When lithium calcium orthosilicate (Li2CaSiO4) (No. 152) (uniaxial strain ε = +1.2% along [0001]) is calculated with PBEsol, the lattice constant a is 4.916 Å, the c-axis lattice parameter is 12.23 Å, the density is 2.842 g/cm³, the average distance from each atom to its closest neighbor is 1.803 Å, the minimum first-shell coordination distance d_min of Li is 1.887 Å and the maximum first-shell bond length around lithium is 1.961 Å.

When dimagnesium silicate (Mg2SiO4) (No. 139) is calculated with PBE, the lattice constant a is 3.501 Å, the c-axis lattice parameter is 10.73 Å, the density is 3.554 g/cm³ and the average distance from each atom to its closest neighbor is 1.822 Å. In the lab, Mg2SiO4 (forsterite, Pnma) shows a density of 3.222 g/cm³ (298 K, specific gravity).